- non-crystalline In–Ga–Zn oxide with [In]:[Ga]:[Zn] = 1:3:6, Ga atom (bonded to 3 O and 1 H; to 4 O without the defect; 1.68 Å from the defect) at an O vacancy holding two H (charge 0; as two H on metals; the missing O was bonded to 2 Ga and 1 Zn; nearest metals Ga at 1.8 Å, Ga at 1.9 Å, Zn at 2.5 Å, Ga at 2.6 Å and Zn at 3.2 Å): LAK on r²SCAN geometries (remark: such values missed their lab check; a learned potential made the glass) quadrupole interaction constant C_Q of the ⁷¹Ga nucleus 19.7 MHz
- bare Pt(111) substrate, ordered monolayer of the amine C8H19N (R-NH2 → RNH2*, R = octyl), surface density 4.28 molecules per nm², 2 in each cell: rev-vdW-DF2 (remark: this kind of calculation missed its lab check; such tilts were far too large) mean chain tilt from the substrate normal 41.5 °
- an extra Rh atom in amorphous SiOₓ with x = 1.75, charge +2, Fermi level at mid-gap, mean over cells' lowest sites: HSE06 on r²SCAN geometries (remark: not checked against measurements; the glass is a bond-switching model) solution energy (atomic Rh reference) 0.90 eV
- adsorbate-free Ir(111), band of the C-H stretch of CH3 bonded to O (the 3rd highest in wavenumber of 3 such; one mode per cell) at the reacting site before the step OMe* + H* → MeOH (earlier: MeOH dissociates at a bond to H), 1.0 nm² surface cell: rev-vdW-DF2 (remark: not checked against measurements) IIR per cell (E ⊥ surface) 0.6 km/mol
- MgZnSe2 (P-4m2), Ti interstitial, atomically ordered alloy: r²SCAN+rVV10 QTAIM charge of the Ti atom with the defect in the +4 charge state 1.66 e, QTAIM charge of the Ti atom with the defect in the +3 charge state 1.48 e, QTAIM charge of the Ti atom with the defect in the +2 charge state 1.28 e, QTAIM charge of the Ti atom with the defect in the +1 charge state 1.01 e
- gas-phase reaction Si(OMe)3(OAc) → Si(OMe)3 + OAc: CCSD(T)//PBE0-D3(BJ) (remark: not checked against measurements; the program warned about an electronic state) DH_298 (bond dissociation enthalpy) 534.7 kJ mol⁻¹
- reaction Ni(tmeda)Cl* → Ni(tmeda)* + Cl* on Si-terminated NiSi2(111), tmeda: tetramethylethylenediamine: r²SCAN+rVV10//rev-vdW-DF2 (remark: the same calculation in rev-vdW-DF2 missed its lab check) intrinsic activation energy of the surface step, from the adsorbed reactant 0.28 eV
- Si dangling bond (backed by two Si and one O) with added CH3 near the interface of SiO2 on Si0.75Ge0.25(001) strained to Si, depth in Si0.75Ge0.25 = 0.8 Å, relative to interface 2: r²SCAN (remark: one site in one model; the site was built around H, so may be tight; a lower structure may be missing; its depth differs with its charge; not checked against measurements) binding energy with respect to a gas-phase CH3 radical, positive when bound, with charge q = 0 before and after 1.83 eV, binding energy (positive if bound) relative to a free CH3 radical, Fermi level at the VBM of Si0.75Ge0.25 1.77 eV, CH3 binding energy vs. the free radical, positive when bound, EF at Si0.75Ge0.25 mid-gap 1.83 eV, CH3 dissociation energy to the free CH3 radical, Fermi level at the conduction-band edge of Si0.75Ge0.25 1.83 eV
- amorphous-phase Ga2O3, Ga atom (neighbours O at 1.83, 1.83 and 1.94 Å; H at 1.58 Å; nearest metal Ga at 3.05 Å; 1.58 Å from the defect) at an O vacancy holding one H (charge +1; as H on metal; the missing O was bonded to 3 Ga; nearest metals Ga at 1.9 Å, Ga at 2.2 Å, Ga at 2.6 Å, Ga at 2.7 Å and Ga at 2.9 Å): r²SCAN (remark: such values missed their lab check; a learned potential made the glass; the sign means little, as η is near 1) quadrupole interaction constant C_Q of the ⁷¹Ga nucleus -26.6 MHz, quadrupolar asymmetry parameter ηQ 0.91
- AlN, Ga-on-Al substitution neighboring a Li-on-Al substitution, charge +1, spin 3/2, about Cs symmetry, nucleus: Ga with 4 N at 1.92 to 1.96 Å, part of the defect, 3.8 Å from the atom with the most spin: r²SCAN on HSE06 geometries (remark: the isotropic part lacks core polarization; in a test radical the isotropic part was over 25% off the all-electron value) gallium-69 contact hyperfine constant -34.0 MHz, anisotropic part (A∥ − a_iso)/2 of the ⁶⁹Ga hyperfine interaction 1.33 MHz
- monoclinic HfO2 (P21/c), Ca on Hf's site, charge -1, spin 1/2, about C1 symmetry, nucleus: O with 2 Hf at 2.09 to 2.20 Å and 1 Ca at 2.28 Å, with the most spin: HSE06 (remark: this charge is never the stable one) isotropic part of the ¹⁷O hyperfine tensor -42.1 MHz, ¹⁷O dipolar hyperfine coupling T (A∥ = a_iso + 2T) -124 MHz, ¹⁷O CQ -15.1 MHz, electric field gradient asymmetry parameter 0.14, atomic spin population (Voronoi partitioning) 0.843 electrons, net s-electron spin within the atom's projector augmented-wave sphere 0.011 electrons
- Ge, substitutional N dopant neighboring a substitutional Sn dopant, total magnetic moment 1 μB for q = 0 and 0 μB for q = -1: DD-r²SCAN ΔQ (0/-1) 7.02 amu^½ Å, maximum atomic displacement between charge states 0 and -1 0.97 Å